DFT results

## Ca₂MgO₃ (space group P3̄m1)
DFT-HSE06 results
theoretical least direct gap: 6.01 eV
theoretical band gap with spin-orbit coupling: 5.72 eV